clean (100) surface of TiN, reaction InMe3 → C3H8In* + H* (by C-H scission, on the surface's metal atoms; InMe3 = trimethylindium) at a full inhibitor layer of butanethiol (bound by BuSH → C4H9S* + ½ H2; 5.6 per nm²), less one molecule per cell,, 1.78 nm² cell, gas at 10 Pa / transition-state theory on r2SCAN+rVV10 (remark: not checked against measurements; from a constrained structure, not a true saddle; its electronic state is in doubt; the final products' energy is unknown; the reference layer relaxed to a lower form; with estimated vibrations) / log10 of the net rate per site in s⁻¹ at 150 °C, for this reaction in the absence of competing ones: -25.3 / log10 of the net rate per site in s⁻¹ at 250 °C, for this reaction in the absence of competing ones: -20.8 / log10 of the net rate per site in s⁻¹ at 350 °C, for this reaction in the absence of competing ones: -17.7